Calculated properties

[ωB97X-D3(BJ)] gaseous GaCl2(NMe3)⁺, singlet, cation of: dichloro(trimethylamine)gallium: ZPVE = 3.471 eV
[optB88-vdW//r²SCAN+rVV10] bare Pt(111), reaction MoCl5 → MoCl4* + Cl* at a full inhibitor layer of trimethoxy(propyl)silane (bound by Si(nPr)(OMe)3 → SiC6H15O3* + ½ H2; 1.8 per nm²), 1.67 nm² cell (remark: not checked against measurements; its electronic state is in doubt; the inhibitors move aside, over an unknown barrier; the top may be a constrained point on the way into the layer): TS energy relative to separated reactants = -0.90 eV, ΔETS = ETS(with inhibitor) − ETS(without inhibitor), best site on each surface = 1.44 eV
[r²SCAN+rVV10//rev-vdW-DF2] SiI2OC(CH3)(CHC(CH3)(O))(ads) → SiIOC(CH3)(CHC(CH3)(O))(ads) + I(ads) on CoSi2(111) (Si-terminated) (remark: the same calculation in rev-vdW-DF2 missed its lab check): activation energy from the adsorbed reactant = 0.00 eV
[harmonic transition-state theory on rev-vdW-DF2] dissociation of adsorbed SiF2I into adsorbed SiF2 and I on the Co/Si-terminated CoSi(100) surface (remark: this method missed its lab check on barriers): log₁₀ of the forward rate constant kf (s⁻¹) at 200 °C = 10.8, log₁₀ of the forward rate constant kf (s⁻¹) at 300 °C = 11.2, log₁₀ of the forward rate constant kf (s⁻¹) at 400 °C = 11.4, log10 of the reverse rate constant in s⁻¹ at 300 °C, per site at unit coverages = 12.0